Calculated properties

According to transition-state theory on ωB97M-V//r2SCAN+rVV10, MoOF4 adsorbed on a full inhibitor layer of acetic acid (bound by AcOH + OH* → C2H3O2* + H2O; 3.4 per nm²) on amorphous SiO<sub>2</sub> with 4.1 OH per 100 Å² of surface (slab cell with a surface area of 1.45 nm²) (remark: not checked against measurements; one patch of a glass that a learned potential made; the slab has a lower form; with estimated vibrations) has a Arrhenius activation energy of molecular desorption (400 °C) of 1.09 eV, a log10 of the rate constant of molecular desorption in s⁻¹ (250 °C) of 7.4, a log10 of the rate constant of molecular desorption in s⁻¹ (400 °C) of 9.7 and a log10 of the rate constant of molecular desorption in s⁻¹ (550 °C) of 11.2.